Calculated properties

Within r2SCAN+rVV10, the reaction Cl(g) + H* → HCl(g) (abstraction by a radical) at a surface Si atom on hydrogen-covered (0001) surface of 4H-SiC (simulation box cross-sectional area: 0.98 nm2) (remark: its k-points omit Γ, so the gap may be too wide) is found to have an ε$_{HOMO}$ of the starting slab relative to the vacuum level of -6.17 eV, a lowest unoccupied eigenvalue of the slab prior to the step (E$_{vac}$ = 0) of -3.02 eV, a post-reaction HOMO level of the slab relative to E$_{vac}$ (any gaseous by-product removed) of -5.33 eV and an E$_{LUMO}$ − E$_{vac}$ of the slab after reaction, with any gaseous byproduct removed of -3.58 eV.
The reaction O-H* + BCl3 → O-BCl2* + HCl (first ligand exchange) on α-cristobalite SiO2(101) with 4.9 single silanols per nm² (1.63 nm² cell) was studied in transition-state theory on HSE06-D3(BJ)//r2SCAN+rVV10 (remark: r2SCAN+rVV10 missed its lab check on barriers; a lower path may exist; other bonds change too), where its log10[k(100 °C)/s⁻¹], starting from the adsorbed state equals 7.1 and its log10[k(200 °C)/s⁻¹], starting from the adsorbed state equals 8.2.
Within LAK on r2SCAN geometries, an O atom (bonded to 4 In at 2.12 to 2.39 Å) in amorphous In-Zn-O with In:Zn = 5:1 (non-defective cell, melt-quench realization 6) (remark: such values missed their lab check; a learned potential made the glass) is found to have a ¹⁷O quadrupole coupling constant (C_Q) of 1.91 MHz.
The (C$_{O}$–Sn$_{Hf}$) defect complex in monoclinic HfO$_{2}$ (ground-state configuration in each charge state) was studied in DD-r2SCAN (remark: not checked against measurements), where its charge-state +2 relaxation volume, Fermi level pinned to the valence band edge equals 5.4 Å3, its V$_{rel}$ (q = +2, E$_{F}$ = CBM) equals 7.9 Å3, its dΔE_f/dε for (001) in-plane biaxial strain (positive in tension), q = +2, ε$_{F}$ = 0 at the VBM equals -70 meV/% and its strain coefficient of the formation energy for uniaxial stress along [100], tension positive, charge state q = +2, E$_{F}$ = VBM equals 125 meV/%.
Within r²SCAN, an O atom (bonded to 1 In and 3 Zn; to 4 Zn without the defect; 2.81 Å from the defect) at an O vacancy holding one H (charge +1; as H on metal; the missing O was bonded to 2 In and 2 Zn; nearest metals Zn at 1.9 Å, In at 2.0 Å, Zn at 2.3 Å, In at 2.4 Å and Zn at 3.3 Å) in amorphous In-Zn-O with In:Zn = 1:2 (remark: such values missed their lab check; a learned potential made the glass) is found to have a ¹⁷O quadrupole coupling constant (C_Q) of -2.46 MHz and a quadrupolar asymmetry of 0.21.
Within HSE06 on r2SCAN geometries, an O atom (bonded to 1 In and 3 Zn; 3.09 Å from the defect) at an O vacancy holding two H (charge +2; as one H on metal and a hydroxyl; the missing O was bonded to 4 Zn; nearest metals Zn at 1.7 Å, Zn at 2.0 Å, Zn at 2.2 Å, Zn at 2.6 Å and In at 3.1 Å) in amorphous In-Zn oxide (In:Zn = 1:5) (remark: such values missed their lab check; a learned potential made the glass; includes a lasting rearrangement of the glass) is found to have a ¹⁷O quadrupole coupling constant (C_Q) of 2.61 MHz.
Within rev-vdW-DF2, the reaction SiCH3* + H* → CH4* + Si* on Mo/Si-terminated tetragonal MoSi2(110) (remark: this method missed its lab check) is found to have an activation barrier with respect to the separately adsorbed reactants of 2.27 eV.
the decomposition of chemisorbed or physisorbed CoF$_{2}$ to surface-bound CoF and F on Co/Si-terminated CoSi$_{2}$(110) was studied in RPBE//rev-vdW-DF2 (remark: this method puts whole depositions too far uphill), where its energy change of the surface reaction, each species adsorbed on its own equals -1.13 eV.
Within DD-RSH-CAM, Re on Ga's site in CuAu-ordered GaAlAs2 (space group P-4m2) (an ordered alloy) is found to have a lowest thermodynamically stable charge state of -1 e.
The reaction In(OiPr)* + F* + iPrOH(g) → In(OiPr)2* + HF(g) at a top In atom (originally bonded to 3 O and 3 F) on fluorinated bixbyite In$_{2}$O$_{3}$(111) with 3.4 F/nm² (periodic surface cell, 1.78 nm² in area) was studied in r2SCAN+rVV10 (remark: not checked against measurements), where its reaction energy of the ligand's uptake equals 0.00 eV.
The reaction Al(CH3)2* → AlCH3* + CH3* (decomposition of an adsorbed fragment; the group's CH3 moves to a surface Al atom that is three or more bonds from its site, and its Al atom bonds to a surface N atom that is two bonds from its site) at two bonded surface atoms (Al-H and N-Al(CH3)2) on otherwise clean AlN(10-10) (1.23 nm² cell) was studied in r2SCAN+rVV10 (remark: its k-points omit Γ, so the gap may be too wide), where its ε$_{HOMO}$ of the starting slab relative to the vacuum level equals -6.14 eV and its lowest unoccupied eigenvalue of the slab prior to the step (E$_{vac}$ = 0) equals -2.72 eV.
the bond-breaking step MoI$_{4}$* → MoI$_{3}$* + I* on hydrogen-precovered molybdenum (110), 10.7 H nm⁻² (slab area 1.12 × 10⁻¹⁴ cm² per cell) was studied in harmonic transition-state theory on rev-vdW-DF2 (remark: this method missed its lab check on clean surfaces' barriers; the barrier may be too high, as the path starts above the reactants' lowest state; any barrier to entering the layer is left out; may be too fast, as any rise to the separated fragments isn't counted), where its log10 of the reactive sticking coefficient at 300 °C, neglecting site blocking by the layer equals 0.0.
Within HSE06 ΔSCF, an O atom (bonded to 3 Hf at 2.01 to 2.10 Å; 3.1 Å from the defect's centre; 2.7 Å into the amorphous HfO2 from the interface) at an O vacancy with added 2 H (charge -2; 1.1 Å into the amorphous HfO2 from the interface) in a stack of all-amorphous HfO$_{2}$-on-SiO$_{2}$ stack (remark: atoms' shifts narrowly missed their lab check; one small model of the interface) is found to have a ΔE$_{B}$(O 1s) referenced to the average line position inside the a-HfO$_{2}$ layer without the defect of -0.64 eV.
Within r²SCAN, an O atom (bonded to 3 In; to 3 In and 1 Ga without the defect; 2.81 Å from the defect) at interstitial H (charge -1; as a hydroxyl; nearest metals Ga at 2.5 Å, In at 2.6 Å, In at 2.7 Å, In at 3.0 Å and In at 3.2 Å) in amorphous phase of In-Ga-Zn-O with 2:3:1 cation stoichiometry (remark: such values missed their lab check; a learned potential made the glass; it may ionize in a larger cell; metals trap two of the electrons, and in HSE06 such forms are almost never as stable as charge +1) is found to have a ¹⁷O quadrupole coupling constant (C_Q) of 3.81 MHz and a quadrupolar asymmetry of 0.52.
Within LAK with a full core hole on r2SCAN geometries, a hydroxyl's O at interstitial H (charge +1) in amorphous In-Zn oxide (In:Zn = 2:1) (remark: such values missed their lab check; a learned potential made the glass; some sites aren't minima in HSE06; some sites include a lasting rearrangement of the glass) is found to have a dispersion (1 s.d.) of oxygen K-edge X-ray absorption centroids across 32 sites of 0.24 eV, a center of gravity of the O K-edge absorption from 528 to 548 eV (mean of the 5 sites coordinated to 2 In, 1 eV broadening, energy scale calibrated to the measured ZnO peak) of 539.34 eV, a center of gravity of the O K-edge absorption between 528 and 548 eV, averaged over the 10 sites with 2 In and 1 Zn nearest neighbors (1 eV broadening, calibrated against the experimental ZnO peak) of 539.34 eV, a center of gravity of the O K-edge absorption from 528 to 548 eV (mean of the 10 sites coordinated to 3 In, 1 eV broadening, energy scale calibrated to the measured ZnO peak) of 539.24 eV, a center of gravity of the O K-edge absorption between 528 and 548 eV, averaged over the 3 sites with 1 In and 1 Zn nearest neighbors (1 eV broadening, calibrated against the experimental ZnO peak) of 539.10 eV and a center of gravity of the O K-edge absorption between 528 and 548 eV, averaged over the 4 sites with 1 In and 2 Zn nearest neighbors (1 eV broadening, calibrated against the experimental ZnO peak) of 539.17 eV.
N-decorated O vacancy near the interface of amorphous ZrO$_{2}$ on amorphous SiO$_{2}$ (at a depth of 1.2 Å in amorphous ZrO$_{2}$ from interface 1) was studied in TASK (remark: one site in one model; a metastable level in HSE06; the same calculation in HSE06 missed its lab check), where its thermodynamic transition level ε(0/-1) relative to the valence band maximum of amorphous ZrO$_{2}$ equals 1.24 eV.
an O vacancy near the SiO$_{2}$/4H-SiC interface on the polar basal-plane faces (3.1 Å into the amorphous SiO2 from interface 1, the Si face, (0001), of 4H-SiC against SiO2, total charge 0, reaction: Si-Si + a free H atom → Si• + H-Si, or a bridge of H) was studied in r²SCAN (remark: one path at one site in one model; the reactants have a lower arrangement; not checked against measurements), where its initial-state total energy relative to the neutral site and atomic H in vacuum equals 0.19 eV.
Within r²SCAN, a Ga atom (bonded to 5 O; 3.99 Å from the defect) at an O vacancy holding one H (charge +1; as H on metal; the missing O was bonded to 2 In and 1 Ga; nearest metals Ga at 1.9 Å, In at 2.3 Å, In at 2.3 Å, Zn at 3.0 Å and In at 3.7 Å) in amorphous In-Ga-Zn oxide (In:Ga:Zn = 1:2:1) (remark: such values missed their lab check; a learned potential made the glass) is found to have a nuclear quadrupole coupling constant C_Q of ⁷¹Ga of -18.4 MHz and a quadrupolar asymmetry of 0.30.
Within optB88-vdW//rev-vdW-DF2, CH adsorbed on Si-terminated MnP-type RhSi(011) (axes b < a < c) precovered with 12.6 Si per nm² (1.58 nm² cell) (remark: the same calculation in rev-vdW-DF2 missed its lab check on clean surfaces; the search may have missed a lower arrangement of the layer) is found to have a ΔE$_{f}$ [CH$_{4}$(g)/H$_{2}$(g) reference] of 0.10 eV and a shift in adsorption energy vs. the clean surface (positive if weaker) of -1.93 eV.
Within HISS, O-site N near the a-Al$_{2}$O$_{3}$/a-InGaZnO$_{4}$ interface (distance to interface 2 = 2.6 Å, in a-Al$_{2}$O$_{3}$, Al coordination number 2) (remark: one site in one model; includes a wider rearrangement of the stack; not converged with the cell's size; an unsure charge correction; its depth differs with its charge; the same calculation in HSE06 missed its lab check) is found to have a thermodynamic transition level ε(+5/+4) relative to the valence band maximum of amorphous InGaZnO$_{4}$ of 1.43 eV and a thermodynamic transition level ε(+4/+1) relative to the valence band maximum of amorphous InGaZnO$_{4}$ of 2.10 eV.
the aqueous cleavage of the Si-Si bond of SiF3-SiF3 (a cluster model of silicon) by HF2⁻ (3 further explicit waters, etchant at 1 mol/L, associative path) was studied in r2SCAN-D4/SMD//B3LYP-D4 (remark: this method missed its lab check), where its Gibbs free energy of the reactant complex relative to the separated reactants at 25 °C equals -24.7 kJ mol⁻¹, its Gibbs free energy of the first intermediate (adduct) relative to the separated reactants at 25 °C equals -60.9 kJ mol⁻¹, its Gibbs free energy of TS2 (Si–F bond formation and 2 H transfers) relative to the separated reactants at 25 °C equals -59.1 kJ mol⁻¹, its relative Gibbs energy of the adduct INT2 (25 °C, separated reactants as zero) equals -78.7 kJ mol⁻¹, its Gibbs energy of the third transition state relative to the separated reactants, Si-Si breaks, 25 °C equals -28.4 kJ mol⁻¹ and its free energy of the third intermediate, with the bond cleaved and a new group attached to the centre, with respect to the isolated reactants at 25 °C equals -48.1 kJ mol⁻¹.
Within transition-state theory with Eckart tunneling on r2SCAN-D4//ωB97X-D3(BJ), the gas-phase conversion of SiBr$_{3}$OH to SiBr$_{2}$(OH)$_{2}$ via protonolysis by H$_{2}$O with release of HBr (remark: the same calculation in ωB97M-V missed its lab check on rates; part of the path wasn't followed, so the barrier may be higher) is found to have a common logarithm of the high-pressure limiting rate coefficient in cm³ molecule⁻¹ s⁻¹ at 100 °C of -21.6, a common logarithm of the high-pressure limiting rate coefficient in cm³ molecule⁻¹ s⁻¹ at 200 °C of -20.1, a common logarithm of the high-pressure limiting rate coefficient in cm³ molecule⁻¹ s⁻¹ at 300 °C of -19.0 and a common logarithm of the high-pressure limiting rate coefficient in cm³ molecule⁻¹ s⁻¹ at 400 °C of -18.3.
the gas-phase reaction Hf(SiMe3)(OMe)3 → Hf(OMe)3 + SiMe3 was studied in a collision-limit estimate on CCSD(T)//PBE0-D3(BJ) (remark: not checked against measurements), where its upper-bound log10 k(p→∞) at 200 °C, with k in s⁻¹ equals -10.1, its upper-bound log10 k(p→∞) at 300 °C, with k in s⁻¹ equals -4.9 and its upper-bound log10 k(p→∞) at 400 °C, with k in s⁻¹ equals -1.2.
Within r²SCAN, an O atom (bonded to 3 Ga; 3.91 Å from the defect) at an O vacancy holding one H (charge +1; as H on metal; the missing O was bonded to 2 In and 2 Ga; nearest metals Ga at 2.1 Å, In at 2.2 Å, Ga at 2.4 Å, In at 2.9 Å and In at 3.4 Å) in amorphous In-Ga-O with In:Ga = 1:1 (remark: such values missed their lab check; a learned potential made the glass; the structure isn't a minimum in HSE06) is found to have a ¹⁷O quadrupole coupling constant (C_Q) of 4.84 MHz and a quadrupolar asymmetry of 0.16.
Within rev-vdW-DF2, the band of the bend of CH bonded to two C and Cu (mixed with the C-C stretch of CH bonded to two C and Cu; C-C stretch of CH bonded to two C; the highest in wavenumber of 8 such; 2 modes per cell) at the reacting site after the step RuCp2 → Ru(C5H5)* + C5H5* on bare Cu(111) (0.9 nm² cell) (remark: such values missed their lab check in r2SCAN+rVV10; the product may have lower forms) is found to have an intensity-weighted mean harmonic frequency of 1380 cm⁻¹.
Within r2SCAN+rVV10, wurtzite AlN alloyed with Ca and Ti at 16.7% and 16.7% of the cation sites, respectively ((0001) film under -1% biaxial strain, one quasirandom Al$_{32}$Ca$_{8}$Ti$_{8}$N$_{48}$ supercell, lowest of the unconstrained polarization-reversal paths found, 48 f.u. reversed) is found to have a V$_{TS}$ per cation of 23.39 Å3, a c/a ratio at the saddle point of 1.622 and a calculated band gap (at the transition state) of 1.76 eV.
a shorted capacitor of tetragonal (P4mm) BaTiO3 (001) on SrO-ended SrRuO3(001) and under TiN(001) (17 cation planes thick, ending in TiO2, cubic perovskite SrRuO3 and rock-salt TiN strained to fit the film, abrupt single-domain model, polarized away from the top interface) was studied in r2SCAN+rVV10 (remark: not checked against measurements; the top electrode is strained by up to 6.1%; a band edge is near the Fermi level in r2SCAN+rVV10, so carriers may spill into the film), where its zero-field polarization P$_{z}$ of the local structure in the middle of the film equals 34.3 μC cm⁻².
Within RPBE on r2SCAN geometries, Fe migration by the vacancy mechanism in RuTi (space group Pm-3m) (on Ru's site, paired with a vacancy of Ru) (remark: the same calculation in r2SCAN missed its lab check; an upper bound) is found to have a Q at fixed vacancy concentration of 3.89 eV.
Within ωB97X-D3(BJ), the gas-phase abstraction Rh(MeCp)(chd) + H → Rh(cyclo[CH2CHCHCHCHCH])(MeCp) + H2 (chd: 1,3-cyclohexadiene) is found to have a doublet TS entropy relative to isolated reactants (T = 298 K, p = 1 bar) of -96.3 J/(mol K) and a ZPE correction to the doublet barrier height measured from the isolated reactants of -6.6 kJ mol⁻¹.
Within HSE06, a substitutional fluorine impurity (F_O) in amorphous In-Ga-Zn-O of composition In:Ga:Zn = 1:3:2 (at an O site with original Ga–O bond lengths of 1.85, 1.87 and 1.89 Å) (remark: a learned potential made the glass; not checked against measurements; one site in one model) is found to have an incorporation energy of ½F$_{2}$ into the O vacancy (initial charge 0, final charge +1, Fermi energy at the CBM, negative if exothermic) of -3.63 eV and an incorporation energy of ½F$_{2}$ into the O vacancy (initial charge +2, final charge +1, Fermi energy at the CBM, negative if exothermic) of -3.36 eV.
A Ta$_{Al}$ center in α-Al$_{2}$O$_{3}$ (charge 0, spin 1, about C3 symmetry, nucleus: Al with 6 O at 1.84 to 1.97 Å, 2.85 Å from the atom with the most spin, mean of 3 alike) was studied in PBEsol on HSE06 geometries (remark: the isotropic part lacks core polarization), where its a$_{iso}$(²⁷Al) equals 2.39 MHz and its ²⁷Al anisotropic hyperfine constant b (A∥ = a + 2b) equals 0.72 MHz.
Within ωB97M-V/SMD//B3LYP-D4 with 12 explicit outer waters, [Pt(NH$_{2}$OH)(H$_{2}$O)$_{3}$]²⁺(aq) ⇌ [Pt(NH$_{2}$OH)(OH)(H$_{2}$O)$_{2}$]⁺(aq) + H⁺(aq) (ligand, in any protonation state: hydroxylamine) (remark: this method missed its lab check; the method's mean absolute error on like measurements is 1.6 log units) is found to have an ionisation constant pKa at 25 °C of 0.5 and a Δ$_{r}$G° at 25 °C of 2.6 kJ mol⁻¹.